Calculated properties

ScInN2 [P4/mmm] was studied in DFT-PBE, where its m_e* equals 0.11 m₀.